{"compound": "LaLu3S4F4", "space_group": "Imm2", "method": "DFT (PBEsol)", "minimum optical phonon frequency ω_min at the Γ point (imaginary modes negative) [cm^-1]": 60.71, "direction-averaged optical dielectric constant": 6.007, "direction-averaged n(0)": 2.451}